First-principles data

Calculations on Y1 Zn11 [Pm-3m] with GGA-PBEsol yield a modulus of elasticity in shear of 57 GPa and a Young's modulus of 143 GPa.

Calculations on Al2 Mg1 O6 Si1 [R-3] with r²SCAN yield a modulus of elasticity in shear of 153 GPa and a Young's modulus of 380 GPa.

Calculations on Cr1 Ru3 [P63/mmc] (ISPIN = 1) with r²SCAN yield a modulus of elasticity in shear of 165 GPa and a Young's modulus of 423 GPa.

Calculations on B4 Ba2 Fe1 Rh4 [Fmmm] with r²SCAN yield a modulus of elasticity in shear of 72 GPa and a Young's modulus of 183 GPa.

With r²SCAN, we obtain for Co1 Te12 V3 W2 [P3m1] a modulus of elasticity in shear of 17 GPa and a Young's modulus of 42 GPa.

With r2SCAN+rVV10, we obtain for Br1 In3 Te4 [C2] a modulus of elasticity in shear of 10 GPa and a Young's modulus of 26 GPa.

Calculations on Co4 Pd1 Zn5 [P21] with r²SCAN yield a modulus of elasticity in shear of 58 GPa and a Young's modulus of 155 GPa.

Calculations on Mn2 Mo1 Si1 [Fm-3m] with r²SCAN yield a modulus of elasticity in shear of 140 GPa and a Young's modulus of 361 GPa.

Calculations on Ag2 In1 Zn1 [P4/mmm] with r2SCAN+rVV10 yield a modulus of elasticity in shear of 23 GPa and a Young's modulus of 64 GPa.

With r2SCAN+rVV10, we obtain for Ag1 Hg2 In1 Te4 [P-42m] a modulus of elasticity in shear of 13 GPa and a Young's modulus of 36 GPa.

Calculations on Ge1 V8 W1 [I41/a] with r²SCAN yield a modulus of elasticity in shear of 53 GPa and a Young's modulus of 146 GPa.

With r²SCAN, we obtain for Zr3Os3AlSi2 [P-62m] a modulus of elasticity in shear of 108 GPa and a Young's modulus of 277 GPa.

Calculations on Mo3TcC2 [Pc] with r²SCAN yield a modulus of elasticity in shear of 141.8 GPa and a Young's modulus of 369 GPa.

With r2SCAN+U, we obtain for Cr2O2(BO3) [C2/c] a modulus of elasticity in shear of 110 GPa and a Young's modulus of 282 GPa.

With r2SCAN+rVV10, we obtain for Bi1 Ge1 [P-3m1] a modulus of elasticity in shear of 20.3 GPa and a Young's modulus of 51.3 GPa.

Calculations on Bi1 Pb3 Se3 Y1 [Pm-3m] with r2SCAN+rVV10 yield a modulus of elasticity in shear of 26 GPa and a Young's modulus of 68 GPa.

Calculations on P4 Pt1 Ru1 [P21] with r2SCAN+rVV10 yield a modulus of elasticity in shear of 125 GPa and a Young's modulus of 308 GPa.

With r²SCAN, we obtain for Co2 Fe6 Hf2 Sn3 Ti3 [R-3m] a modulus of elasticity in shear of 83 GPa and a Young's modulus of 205 GPa.

With r²SCAN, we obtain for B1 Be2 Mo2 N5 [R3m] a modulus of elasticity in shear of 215 GPa and a Young's modulus of 523 GPa.

With r²SCAN, we obtain for B5 C2 [C2] a modulus of elasticity in shear of 291 GPa and a Young's modulus of 639 GPa.

Calculations on FeO (iron(II) oxide) [C2/c] with r2SCAN+U yield a modulus of elasticity in shear of 51 GPa and a Young's modulus of 137 GPa. When FeO (cubic, Fm-3m) is measured, the shear modulus is 46.8 GPa (single crystal, isotropic average, zero-pressure intercept of linear fit below 4.7 GPa, GHz ultrasonic interferometry).

Calculations on Mg1 Mo1 O3 [Cmcm] with r2SCAN+U yield a modulus of elasticity in shear of 91 GPa and a Young's modulus of 231 GPa.

Calculations on CaCrO3 [Pnma] with r²SCAN yield a modulus of elasticity in shear of 108.9 GPa and a Young's modulus of 275 GPa.

Calculations on ScAlO3 [R-3] with r²SCAN yield a modulus of elasticity in shear of 106 GPa and a Young's modulus of 274 GPa. Experimentally, ScAlO3 (perovskite, Pnma) has a shear modulus of 140 GPa (isotropic aggregate value).